DyPdCuSi2 (I-4m2) by r2SCAN => B0 137 GPa
tetragonal aluminum orthotantalate (I4_1md) by r2SCAN => B0 238 GPa
monoclinic niobium oxydiiodide (C2) by r²SCAN+D4 => B0 25 GPa
orthorhombic MoO3Sm (Pnma) by r2SCAN => B0 193 GPa
AuGaSe2 (Ibam) by r²SCAN+rVV10 => B0 30 GPa
rhombohedral Ca2In2N (R-3m) by r²SCAN+rVV10 => B0 48 GPa
hexagonal Se2TeZr3 (P-62m) by r2SCAN => B0 116 GPa
hexagonal AlSi5Y3 (P-62m) by PBEsol => B0 90 GPa